r²SCAN run on niobium disilicide (space group Cmcm, #63), +1.2% biaxial strain in the (001) plane finished: N(E) within ~0.2 eV of E_F = 0.386 states/eV per atom, strain-induced change in total energy = 3.854 meV per atom, average in-plane stress (tensile positive) = 3.383 GPa